{"formula": "AlFeRe2", "sg": "No. 47", "xc": "DFT-PBEsol", "remark": "doubtful", "net magnetic moment μ [μ_B/atom]": 0.2}
{"formula": "BaSrInRh3O8", "sg": "R3m", "xc": "DFT-r2SCAN", "highest phonon frequency at q = 0 for the cell used in the calculation [1/cm]": 589.2}
{"formula": "CuGeAsS", "sg": "R3m", "xc": "PET-MAD-S 1.6 (machine-learned potential)", "Hill-averaged shear modulus GH [GPa]": 34.49, "E_Hill [GPa]": 88.67, "C11 [GPa]": 122.0, "C12 [GPa]": 48.09, "C13 [GPa]": 33.64, "C33 [GPa]": 145.8}
{"formula": "Sr6Te4SSe", "sg": "No. 12", "xc": "DFT-r2SCAN", "average electronic part of the relative permittivity": 5.087, "n∞ (orientational average)": 2.256}